Calculated properties

Q: What does SCAN+rVV10 give for ordered Cs₁.₅Li₁.₅P in #166?
A: The cell volume per atom is 31.4 Å³ per atom.

Task: estimate the PBEsol result for Sc2VMoGa2 in P-4m2.
Answer: cell volume per atom 17.2 Å³ per atom

Q: What does r²SCAN give for In₄Ni₄Bi₃Sb in #215?
A: The E_form is -0.06 eV per atom.

Q: What does SevenNet-l3i5 (machine-learned potential) give for BaLaSn₂O₆ in #225?
A: The cell volume per atom is 14.8 Å³ per atom.

Q: What does r²SCAN give for Y₄Ti₄SiGe₃ in #107?
A: The average DOS within approximately ±0.4 eV of the Fermi level is 0.930 states/eV per atom, the maximum phonon frequency at Γ (simulation cell) is 294.4 cm^-1 and the E_mix (ref. YTiGe and YTiSi, both P4/nmm) is -0.217 meV/atom.

Task: estimate the AM05 result for TiTaNi in #69.
Answer: average DOS within approximately ±0.2 eV of the Fermi level 1.065 states/eV per atom

Task: estimate the SevenNet-0 (machine-learned potential) result for CoSi in #62 (under uniaxial strain of +0.5% in the [010] direction).
Answer: strain-induced change in total energy 0.086 meV/atom and longitudinal stress in uniaxial tension (+) or compression (−) 0.462 GPa

Q: What does r²SCAN give for CdHgZn₂S₄ in #156?
A: The cell length a is 3.965 angstrom, the c is 13.23 angstrom, the ρ_calc is 5.275 g cm⁻³ and the mean nearest-neighbour distance is 2.407 angstrom.

Q: What does PET-OMat-S (machine-learned potential) give for Ba₃Hf₂O₇ in #139 (+1.5% biaxial strain in (100), no Poisson relaxation)?
A: The strain-induced change in total energy is 6.379 meV/atom and the half-trace of the in-plane stress tensor (compression negative) is 4.005 GPa.

Task: estimate the r²SCAN result for ordered Sn₀.₁Ge₀.₃Si₀.₆ in #160 (-1.2% (0001) biaxial strain).
Answer: cell volume per atom 21.8 Å³ per atom

Q: What does r²SCAN give for K3BP2 in C2/c?
A: The avg. NN distance (P) is 1.770 angstrom.

Q: What does r²SCAN give for In₂Te in #12 (-4.5% biaxial strain in (001), no Poisson relaxation)?
A: The lowest optical-branch frequency at the BZ center (negative for an imaginary mode) is 22.73 cm^-1.